According to PBEsol, SnGe2Si3N8 (Pm) has a B$_{0}$ of 157 GPa.
According to PBE, a free-standing 2D crystal of lead selenide (Cmcm, No. 63) (1 layer) has an ionization potential (IP) of 4.42 eV.
At the PBEsol level, Fe substituting for Co in TaCo2 (Fd-3m) (1 in 16) shows a substitutional energy of 0.00 eV.
According to PBEsol, a Ni-for-Li substitution in LiHg$_{3}$ (P6$_{3}$/mmc, No. 194) (1 in 6) (remark: doubtful: it includes the strain energy of another functional's geometry) has a substitutional energy of 1.80 eV.
At the PET-OMAD-S (machine-learned potential) level, a (11-20)-oriented surface of PtSeTe (P3m1, No. 156) (9.8 Å film) shows a surface energy of 0.97 J m-2.
At the PBEsol level, a (111)-oriented surface of PdRu$_{3}$ (Pm-3m, No. 221) (8.7 Å film) shows an average distance from each atom to its closest neighbor of 2.587 angstrom, a slab thickness between the outermost nuclei of 6.603 angstrom and a separation of the closest pair of atoms of 2.562 angstrom.
According to LDA, the (10-10) surface of InTe (P63/mmc) (7.5 Å film) has a workfunction of 4.81 eV.
At the r2SCAN level, the (11-20) surface of HgZnSeTe (R3m) (4.3 Å film) shows an average distance from each atom to its closest neighbor of 2.491 angstrom, a slab thickness between the outermost nuclei of 2.632 angstrom and a separation of the closest pair of atoms of 2.396 angstrom.
According to MACE-MPA-0 (machine-learned potential), RuNbO$_{4}$ (Cmmm, No. 65) has a lowest optical phonon frequency at Γ (imaginary shown as negative) of -98.78 1/cm.
According to PBE+D3(BJ), a (010)-oriented surface of ordered In$_{0.2}$Ga$_{0.4}$Al$_{0.4}$As (Cm, No. 8) (6.2 Å film) has an ionization potential (IP) of 5.15 eV.
At the PBEsol level, a neutral Ni vacancy defect in hexagonal nickel nitride (24-atom cell) shows a mean outward relaxation of the nearest neighbours around the defect of 0.044 angstrom and a greatest distance moved by any host atom of 0.058 angstrom.
At the PET-MAD-S 1.6 (machine-learned potential) level, the (10-10) surface of PtAu (R-3m) (5.7 Å film) shows a surface energy of 1.43 J m-2.
At the LDA level, a neutral Mo vacancy defect (next to 3 S and 3 Se) in ordered MoS$_{0.5}$Se$_{1.5}$ (P3m1, No. 156) (24-atom cell) (remark: doubtful) shows a net spin magnetic moment per cell of 0.371 μ_B and a maximum spin magnetic moment on a single atom of 0.050 μ_B.
At the PBE level, a neutral O interstitial defect in ε-tantalum nitride (P-62m, No. 189) (36-atom cell) shows a DOS within ~0.4 eV of E$_{F}$ of 0.103 states/eV per atom.
According to AM05, a (001)-oriented surface of pyrite-type palladium diantimonide (12.9 Å film) has a DOS within ~0.2 eV of E$_{F}$ of 0.312 states/eV per atom.
According to HSE06@PBE, a sheet of MoSe2 has a calculated band gap E$_{g}$ of 1.93 eV.
According to PBEsol+U, an In-for-Ni substitution in NiZrF$_{6}$ (Fm-3m, No. 225) (1 in 4) (remark: doubtful: the moment doesn't fit the electron count, so bands are partly filled on this k-mesh) has a calculated largest gap near E$_{F}$ of 4.126 eV and a calculated energy separation between the highest filled and lowest empty states of 0.000 eV.
At the HSE06@PBE level, a (100)-oriented surface of ordered Ge$_{0.5}$Si$_{0.5}$O$_{2}$ (Cmmm, No. 65) (9.1 Å film) shows a calculated smallest valence-to-conduction band gap at the same k-point of 4.467 eV.
At the LDA level, YBiCl6 (P4/mmm) (remark: doubtful: it includes the strain energy of another functional's geometry) shows an enthalpy of mixing ΔH$_{mix}$ from the Pm-3m end members BiCl$_{3}$ and YCl$_{3}$ of 14.59 meV atom⁻¹.
According to r²SCAN+D3(BJ), Pt$_{3}$Au$_{2}$Ag (Amm2, No. 38) has a DOS within ~0.2 eV of E$_{F}$ of 0.423 states/eV per atom.
At the LDA level, a (010)-oriented surface of TaNb$_{2}$CN$_{2}$ (Immm, No. 71) (6.6 Å film) shows an average distance from each atom to its closest neighbor of 2.109 angstrom, a slab thickness between the outermost nuclei of 4.579 angstrom and a separation of the closest pair of atoms of 2.041 angstrom.
At the LDA level, a free-standing 2D crystal of magnesium alanate (P-3m1, No. 164) (1 layer) shows an ionization potential (IP) of 7.84 eV.
At the vdW-DF-cx level, a free-standing 2D crystal of ordered InI$_{0.625}$Cl$_{0.375}$ (remark: doubtful: it includes the strain energy of another functional's geometry) shows an alloy formation energy referenced to the corresponding InI and InCl sheets of 26.91 meV atom⁻¹.
Experiment gives SnO (P4/nmm) an electron affinity of 3.8 eV (printed film about 4 nm thick, UPS). At the optB86b-vdW level, a free-standing 2D crystal of tin monoxide (Pmn2$_{1}$, No. 31) (1 layer) shows an E$_{vac}$ − E$_{CBM}$ of 3.01 eV.
At the RPBE level, a slab model of the (110) surface of LiIrGa$_{2}$ (about 8 Å thick, with Cd for the outermost Li) shows a DOS within ~0.2 eV of E$_{F}$ of 0.424 states/eV per atom.
According to PBEsol, ordered Sc$_{0.5}$In$_{0.5}$N (R-3m, No. 166) has a formation energy per atom of -0.97 eV atom⁻¹.
According to LDA, a (100)-oriented surface of ordered Sn$_{0.5}$Si$_{0.5}$O$_{2}$ (I-4, No. 82) (7.9 Å film) has an ionization potential (IP) of 8.76 eV.
At the WC level, a vanadium-for-Ti substitution in pyrochlore lanthanum dititanate (1 in 8) shows a net spin magnetic moment per cell of 1 μ_B and a maximum spin magnetic moment on a single atom of 0.917 μ_B.
At the LAK level, a (11-20)-oriented surface of ordered CdSe$_{0.5}$Te$_{0.5}$ (P3m1, No. 156) (11.3 Å film) shows a calculated band gap E$_{g}$ of 1.73 eV.
According to HSEsol, a (11-20)-oriented surface of ScY$_{2}$AlO$_{6}$ (P-6m2, No. 187) (5.3 Å film) has an ionization potential (IP) of 5.88 eV.
At the r²SCAN+SOC level, a (11-20)-oriented surface of copper indium oxide (P3m1, No. 156) (8.6 Å film) (remark: doubtful: it includes the strain energy of another functional's geometry) shows a surface energy of 0.63 J m-2.
At the PBEsol level, Sn9Si7 (Cmm2) shows a unit cell dimension a of 8.540 angstrom, a b-axis length of 8.542 angstrom and a length of lattice vector c of 12.13 angstrom.